Calculated properties

Q: What does r2SCAN meta-GGA give for CdMg3ZnSTe4 in Cm, #8?
A: The m_h* (harmonic average over directions) is 0.518 m_e, the highest zone-center phonon frequency of the computed cell is 342.2 cm^-1 and the E_mix (ref. CdZn4STe4 and CdMg4STe4, both Imm2) is 0.267 meV atom⁻¹.

Q: What does DFT (PBEsol) give for InGa2P2Sb in Imm2 (-2.25% uniaxial strain along [010], other dimensions held)?
A: The calculated smallest direct gap is 0.251 eV.

Task: estimate the MACE-MPA-0 (machine-learned potential) result for Zr4CN2O in P2/m, #10 (remark: without LO-TO splitting).
Answer: highest-frequency Γ mode without LO–TO splitting 520 cm^-1

Q: What does r²SCAN+D4 give for beryllium telluride (BeTe) in P42/mnm, #136 (-1% uniaxial deformation along [110])?
A: The static dielectric constant is 8.

Task: estimate the r2SCAN meta-GGA result for Pb2CdSnSe4 in R3m, #160 (-0.8% uniaxial deformation along [0001]).
Answer: elastic strain energy 0.293 meV atom⁻¹ and uniaxial tensile stress (negative in compression) -0.418 GPa

Task: estimate the LDA+SOC result for LaRu2Al2 in I4/mmm (on the lattice of LaRu2Ga2).
Answer: calculated E_g 0.0 eV

Q: What does HSE06 hybrid DFT give for hafnium(IV) sulfide (HfS2) in Pca21, #29?
A: The theoretical density is 6.802 g/cc, the average nearest-neighbor distance is 2.530 Å, the lattice parameter along the a axis is 6.371 Å, the length of lattice vector b is 6.052 Å, the c lattice constant is 6.144 Å and the average S-site bond length (first coordination sphere) is 2.609 Å.
In the lab, HfS2 (hexagonal, P-3m1) shows a density of 6.03 g/cm³ (theoretical density).

Q: What does DFT-LDA give for KB2SbO6 in R-3?
A: The average electronic part of the relative permittivity is 2.921, the directionally averaged long-wavelength refractive index is 1.709 and the birefringence Δn (n_e − n_o) is -0.211.

Q: What does r²SCAN+D3(BJ)-ATM give for CsAuBr6 in R-3, #148?
A: The volume is 32 Å3/atom.

Q: What does r2SCAN meta-GGA give for Ga2SiS in I-42d, #122?
A: The calculated E_g is 1.7 eV.

Task: estimate the PBEsol on HSE06 bands + SOC result for ordered In0.5Ga0.5N in I-42d, #122 ((001) in-plane biaxial strain of +1%).
Answer: directionally averaged electron mobility at 300 K 2338 cm² V⁻¹ s⁻¹, average electron mobility in the strained plane at 300 K 2380 cm² V⁻¹ s⁻¹, electron mobility μ_e normal to the strain plane at 300 K 2255 cm² V⁻¹ s⁻¹, directionally averaged hole mobility at 300 K 110.2 cm² V⁻¹ s⁻¹, mean mobility of holes parallel to the strained plane at 300 K 85.05 cm² V⁻¹ s⁻¹ and hole mobility μ_h normal to the plane of strain at 300 K 160.6 cm² V⁻¹ s⁻¹

Q: What does DFT (PBEsol) give for CaSnS2 in P4/nmm?
A: The min. optical phonon freq. at Γ (imag. as negative) is 50.64 cm^-1.

Q: What does DFT (PBEsol) give for Hf4GaSi in I422, #97?
A: The second-order elastic constant C33 is 260.7 GPa, the second-order elastic constant C44 is 106.5 GPa, the Drude plasma energy ħω_p averaged over directions is 3.803 eV, the Drude ħω_p (ab-plane component) is 3.223 eV, the intraband plasma frequency ω_p (E ∥ c) is 4.754 eV and the direction-averaged ρλ is 14.16 10⁻¹⁶ Ω m².

Task: estimate the DFT (PBEsol) result for MgSnS3 in Pnma, #62.
Answer: formation energy per atom -0.7 eV per atom

Task: estimate the MACE-MPA-0+D3(BJ) (machine-learned potential) result for Ba3SeO6 in R-3, #148.
Answer: G_VRH 22.46 GPa, modulus of elasticity (Hill average) 62.44 GPa, second-order elastic constant C11 129.6 GPa, second-order elastic constant C12 75.36 GPa, second-order elastic constant C13 77.50 GPa and second-order elastic constant C33 131.8 GPa

Q: What does SCAN+rVV10 give for CrNi3 in Pm-3m, #221 (lattice fixed to that of CrIr3) (remark: doubtful: the cells may be in different spin or electronic states, so their differences needn't come from the stated change)?
A: The magnetic moment is 1.2 μB per atom.

Q: What does HSE06 hybrid DFT give for Hf2Pt2Se7Te in P3m1, #156?
A: The calculated smallest direct gap is 1.250 eV.

Q: What does BEEF-vdW give for Y3AlO in Pm-3m, #221?
A: The formation energy per atom is -1.4 eV per atom.

Task: estimate the PBEsol on HSE06 bands + SOC result for ordered Ga0.5Al0.5N in I-42d, #122 ((100) in-plane biaxial strain of +2.4%).
Answer: directionally averaged electron mobility at 300 K 1042 cm² V⁻¹ s⁻¹, average electron mobility in the strained plane at 300 K 1032 cm² V⁻¹ s⁻¹, electron mobility μ_e normal to the strain plane at 300 K 1060 cm² V⁻¹ s⁻¹, directionally averaged hole mobility at 300 K 81.93 cm² V⁻¹ s⁻¹ and hole mobility μ_h normal to the plane of strain at 300 K 119.2 cm² V⁻¹ s⁻¹
Experimentally, Ga0.5Al0.5N (alloy, P63mc) has an electron mobility of 74 cm²/(V s) (film, 4.4e+18 carriers per cm³, n-type, Si-In co-doped). Experimentally, Ga0.5Al0.5N (alloy, wurtzite, P63mc) has a hole mobility of 2.7 cm²/(V s) (film, 2.2e+17 carriers per cm³, p-type, Mg-doped, on AlN/sapphire template).

Q: What does PET-OMat-S (machine-learned potential) give for lithium indium ditelluride (LiInTe2) in P-3m1, #164 (+1.5% axial strain along [11-20] at fixed cross-section) (remark: without LO-TO splitting)?
A: The highest-frequency Γ mode without LO–TO splitting is 213 cm^-1.

Task: estimate the r2SCAN meta-GGA result for Zn2Zr3O8 in C2/m, #12.
Answer: min. optical phonon freq. at Γ (imag. as negative) 80.20 cm^-1, average electronic part of the relative permittivity 4.271 and directionally averaged long-wavelength refractive index 2.067

Task: estimate the HSE06 hybrid DFT result for BaSr3Cd4In4 in Pm, #6.
Answer: calculated E_g 0.0 eV

Q: What does r²SCAN+D3(BJ) give for W2S in P4/nmm, #129 (lattice fixed to that of Nb2S)?
A: The average DOS within approximately ±0.2 eV of the Fermi level is 0.780 states/eV per atom.

Task: estimate the DFT (PBEsol) result for MgTi2Cu3 in P4/mmm (on the lattice of MgTi2Pd3).
Answer: average DOS within approximately ±0.2 eV of the Fermi level 1.040 states/eV per atom, spin polarization P close to the Fermi level 5.76 % and maximum spin magnetic moment on a single atom 0.427 μB

Q: What does HSE06 hybrid DFT give for C11b molybdenum digermanide (-3.6% uniaxial deformation along [100])?
A: The calculated E_g is 0.0 eV.
Measurements on unstrained MoGe2 (phase not stated) find a band gap of 0 eV (metallic, no gap).

Q: What does DFT (PBEsol) give for digold sulfide (Au2S) in Pn-3m, #224 (under an applied pressure of 2 GPa)?
A: The Poisson's ratio (Hill) is 0.493, the polycrystalline longitudinal elastic wave velocity v_l is 3.051 km/s, the transverse acoustic velocity v_T in polycrystalline form is 0.362 km/s and the θ_D from the mean sound velocity is 43.09 K.

Task: estimate the PET-OMat-S (machine-learned potential) result for HfZrTi2Si4 in Pm, #6.
Answer: formation energy per atom -0.8 eV per atom

Q: What does DFT (PBEsol) give for ordered Mg0.5Zn0.5Se in R-3m, #166 ((0001) in-plane biaxial strain of +2%) (remark: without LO-TO splitting)?
A: The highest-frequency Γ mode without LO–TO splitting is 260 cm^-1.

Q: What does r²SCAN+D3(BJ) give for CaZn2SeO6 in R3, #146?
A: The volume is 11 Å3/atom.

Q: What does DFT (PBEsol) give for In3Al2AsSb4 in R3m, #160 (under an applied pressure of 1 GPa) (remark: without LO-TO splitting)?
A: The highest-frequency Γ mode without LO–TO splitting is 351 cm^-1.

Task: estimate the r2SCAN meta-GGA result for GaBP2 in P-4m2, #115 (+0.5% uniaxial deformation along [001]) (remark: without LO-TO splitting).
Answer: highest-frequency Γ mode without LO–TO splitting 682 cm^-1

Task: estimate the r²SCAN+D3(BJ)-ATM result for orthorhombic perovskite lanthanum yttriate.
Answer: volume 15 Å3/atom